strontium iron niobate (Sr₂FeNbO₆) (Fm-3m), nickel atom occupying an iron lattice site, 1/4 substitution by r²SCAN+rVV10 (remark: not the ground state) → M_tot per cell 16 μB, maximum site-projected spin moment 3.954 μB
Cs₂CdS₂ (Ibam), neutral cadmium-site vacancy, cell size N_atoms = 50 by r2SCAN meta-GGA → M_tot per cell 2 μB, maximum site-projected spin moment 0.262 μB
zinc-blende magnesium selenide, platinum atom occupying a magnesium lattice site, 1/27 substitution by vdW-DF-C09 → M_tot per cell 2 μB, maximum site-projected spin moment 1.018 μB
BaCo₃NiO₈ (R-3m), rhodium atom occupying a nickel lattice site, 1/4 substitution by DFT (PBEsol) → M_tot per cell 5 μB, maximum site-projected spin moment 0.360 μB
Ta2VO6 (P42/mnm), Pt substituting for Ta, 1 in 8 by vdW-DF2 (remark: not the ground state; doubtful: the moment doesn't fit the electron count, so bands are partly filled on this k-mesh) → M_tot per cell 10.33 μB, maximum site-projected spin moment 2.195 μB
chalcopyrite CuAlS2 (I-42d), Ni substituting for Al, 1 in 8 by PBEsol+SOC (remark: doubtful: the moment doesn't fit the electron count, so bands are partly filled on this k-mesh) → M_tot per cell 2.845 μB, maximum site-projected spin moment 1.154 μB, maximum absolute site-resolved orbital moment m_orb 0.110 μB
Na5InS4 (P21/m), neutral Na vacancy (site 3 of 4), 40-atom cell by DFT-LDA (remark: doubtful) → M_tot per cell 0.239 μB, maximum site-projected spin moment 0.030 μB
titanium trisulfide (TiS₃) (P2₁/m), germanium atom occupying a sulfur lattice site (site 2 of 3), 1/24 substitution by r²SCAN+D3(BJ) → M_tot per cell 0.000 μB
CaCu₂SiS₄ (I-42m), neutral silicon-site vacancy, cell size N_atoms = 32 by r2SCAN meta-GGA → M_tot per cell 4 μB, maximum site-projected spin moment 0.224 μB
Fr₂NiCl₆ (Fm-3m), neutral chlorine-site vacancy, cell size N_atoms = 36 by r²SCAN+rVV10 → M_tot per cell 1 μB, maximum site-projected spin moment 0.841 μB
Ga₈N₇P (Cm), neutral gallium-site vacancy (site 3 of 6), cell size N_atoms = 32 by HSE06 hybrid DFT (remark: doubtful: the moment doesn't fit the electron count, so bands are partly filled on this k-mesh) → M_tot per cell 0.889 μB, maximum site-projected spin moment 0.075 μB
Ta₂Pd₉Ni (P4/mmm), neutral nickel-site vacancy, cell size N_atoms = 48 by r²SCAN+rVV10 (remark: doubtful) → M_tot per cell 4.744 μB
Ag₂GaGeTe₄ (I-4), iron atom occupying a gallium lattice site, 1/4 substitution by HSE06 hybrid DFT → M_tot per cell 1.791 μB, maximum site-projected spin moment 3.333 μB
CaZnAsCl, selenium atom occupying a chlorine lattice site in a sheet, 1/8 substitution by DFT-LDA (remark: doubtful) → M_tot per cell 0.000 μB, maximum site-projected spin moment 0.000 μB
orthorhombic gadolinium aluminate, cadmium atom occupying an aluminum lattice site, 25% Cd doping by r2SCAN meta-GGA → M_tot per cell 27 μB, maximum site-projected spin moment 6.755 μB
Sr₂FeO₃Cl (P4/nmm), nitrogen atom occupying an oxygen lattice site (next to 1 Fe), 8.33% N doping by HSE06 hybrid DFT → M_tot per cell 19 μB, maximum site-projected spin moment 4.160 μB
CrAuSe₄ (P2/m), neutral antisite gold on the selenium sublattice (next to 2 Cr and 1 Se), cell size N_atoms = 24 by BEEF-vdW (remark: doubtful: the moment doesn't fit the electron count, so bands are partly filled on this k-mesh) → M_tot per cell 0.588 μB, maximum site-projected spin moment 3.042 μB
KNaMg₂P₂ (P4mm), neutral antisite sodium on the magnesium sublattice, cell size N_atoms = 24 by DFT (PBEsol) → M_tot per cell 0.999 μB, maximum site-projected spin moment 0.152 μB
K₂NaInBr₄ (P2/m), nickel atom occupying an indium lattice site, 1/4 substitution by DFT (PBEsol) → M_tot per cell 1 μB, maximum site-projected spin moment 0.863 μB
SnSi₇C₈ (Fmm2), indium atom occupying a silicon lattice site (site 1 of 3), 1/14 substitution by TPSS (remark: doubtful) → M_tot per cell 0.277 μB, maximum site-projected spin moment 0.050 μB
CuSiO3 (Pmma), Mg substituting for Si, 12.5% Mg by mBEEF (remark: not the ground state) → M_tot per cell 6 μB, maximum site-projected spin moment 0.699 μB
ScIn₂CrS₆ (R3), neutral interstitial lithium, cell size N_atoms = 40 by DFT (PBEsol) → M_tot per cell 11 μB, maximum site-projected spin moment 2.522 μB
α-germanium nitride, niobium atom occupying a germanium lattice site (site 2 of 2), 1/12 substitution by TASK → M_tot per cell 1 μB, maximum site-projected spin moment 0.763 μB
α-cesium antimony chloride (P-3m1), germanium atom occupying an antimony lattice site, 1/4 substitution by DFT (PBEsol) (remark: doubtful: the moment doesn't fit the electron count, so bands are partly filled on this k-mesh) → M_tot per cell 0.556 μB, maximum site-projected spin moment 0.123 μB
BaSr₂AlO₄F (I4/mcm), zinc atom occupying an aluminum lattice site, 1/4 substitution by MS0 → M_tot per cell 1.001 μB, maximum site-projected spin moment 0.187 μB
RbYIn₂I₆ (R3), neutral indium-site vacancy (site 2 of 2), cell size N_atoms = 30 by r2SCAN meta-GGA → M_tot per cell 1 μB, maximum site-projected spin moment 0.311 μB
rubidium indium molybdate (RbInMo₂O₈) (P-3m1), neutral rubidium self-interstitial, cell size N_atoms = 36 by r²SCAN+rVV10 → M_tot per cell 1 μB, maximum site-projected spin moment 0.102 μB
Sr2P2O7 (C2/m), Sn substituting for P, 25% Sn by DFT-LDA → M_tot per cell 0.999 μB, maximum site-projected spin moment 0.171 μB
InGa7Te3Se5 (P3m1), Sn substituting for Ga (site 3 of 7), 1 in 21 by rVV10 (remark: doubtful) → M_tot per cell 0.241 μB, maximum site-projected spin moment 0.039 μB
beryllium oxide (BeO) (Pm-3n), neutral beryllium-site vacancy, cell size N_atoms = 48 by PBEsol+SOC → M_tot per cell 2 μB, maximum site-projected spin moment 0.350 μB, maximum absolute site-resolved orbital moment m_orb 0.001 μB
delafossite CuInO2 (R-3m), Nb substituting for In, 25% Nb by TASK (remark: doubtful: the moment doesn't fit the electron count, so bands are partly filled on this k-mesh) → M_tot per cell 1.847 μB, maximum site-projected spin moment 1.347 μB
zircon-type scandium vanadate (I4₁/amd), zinc atom occupying a vanadium lattice site, 1/6 substitution by DFT (PBEsol) → M_tot per cell 3 μB, maximum site-projected spin moment 0.487 μB